Simulation summary

Task: estimate the DFT-HSE06 result for orthorhombic AgNa$_2$RbO$_2$ (space group Pnnm) (constrained to the RbNa$_2$AuO$_2$ lattice).
Answer: lowest optical-branch frequency at the BZ center (negative for an imaginary mode) 42.21 cm^-1

Task: estimate the PBEsol+SOC result for orthorhombic MnSr$_2$O$_3$ (space group Immm).
Answer: total magnetic moment per atom 0.57 Bohr magnetons per atom

Task: estimate the AM05 result for cubic Ta (space group Im$\bar{3}$m).
Answer: mean density of states in a window of roughly ±0.2 eV centred on E$_F$ 1.304 states/eV per atom, mean Fermi speed 6.162 10⁵ m/s, direction-averaged Drude plasma frequency 9.185 eV and mean ρ$_0$ × λ over crystal directions 4.112 10⁻¹⁶ Ω m²
Experimentally, Ta (Im-3m) has a plasma energy of 6.2 eV.

Q: What does DFT-r2SCAN give for cubic TaScCaBaO$_6$ (space group F$\bar{4}$3m)?
A: The electron effective mass m* is 0.58 m₀.